Calculated properties

Task: estimate the RPBE result for trigonal La2 O9 Sn3 Sr1 (space group P-3m1, trigonal) (under 10 GPa pressure).
Answer: density of states within about 0.4 eV of the Fermi level 0.450 states/eV per atom

Q: What does r2SCAN give for tetragonal Ge1 Mo2 Si7 W2 (space group P4mm, tetragonal)?
A: The density of states within about 0.4 eV of the Fermi level is 0.098 states/eV per atom.